DFT results

## Si2CGe in R3m, (11-20) surface, 10.0 Å film
PBE+D3(BJ) results
remark: doubtful
near-Fermi-level density of states (DOS, window half-width ≈ 0.2 eV): 0.320 states/eV per atom

## Cd3SeTe2(11-20) surface in P3m1, 6.7 Å slab
PBE results
IP: 5.24 eV

## alpha-titanium(III) chloride in R-3
PBE+D3(BJ) results
near-Fermi-level density of states (DOS, window half-width ≈ 0.2 eV): 0.663 states/eV per atom
near-E_F spin polarization: 99.98 %
maximum spin magnetic moment on a single atom: 0.739 μB

## ordered Ge0.5Si2.5N4 in Pm
PBE results
average volume per atom: 11.0 Å^3/atom